At the HSE06 level, AgBaCuGeS3Se [P1] shows a lowest optical phonon at the zone centre (negative if imaginary) of 39.02 cm⁻¹.

According to MACE-MPA-0 (machine-learned potential), InPdPtSc [F-43m] ((111) plane strained biaxially by -2.4%) has a lowest optical phonon at the zone centre (negative if imaginary) of 70.98 cm⁻¹.

At the HISS level, AuKSe2 [P4/mbm] ((100) plane strained biaxially by -1%) shows a lowest optical phonon at the zone centre (negative if imaginary) of 16.85 cm⁻¹.

At the r²SCAN level, Li2ZnGeSe4 [I-42m] shows a lowest optical phonon at the zone centre (negative if imaginary) of 73.27 cm⁻¹.

At the PET-MAD-S 1.6 (machine-learned potential) level, In4P3As [P3m1] (+2.4% uniaxial strain along [0001], other dimensions held) shows a lowest optical phonon at the zone centre (negative if imaginary) of 43.08 cm⁻¹.

According to SevenNet-l3i5 (machine-learned potential), Co3Mn [R-3m] has a lowest optical phonon at the zone centre (negative if imaginary) of 98.53 cm⁻¹.

At the GFN1-xTB (tight binding) level, dhcp Pd [P63/mmc] (+1.6% uniaxial strain along [11-20], other dimensions held) shows a lowest optical phonon at the zone centre (negative if imaginary) of 38.27 cm⁻¹.

According to r²SCAN, MgCd4O5 [I-4] (-1.5% uniaxial strain along [001]) has a lowest optical phonon at the zone centre (negative if imaginary) of 80.30 cm⁻¹.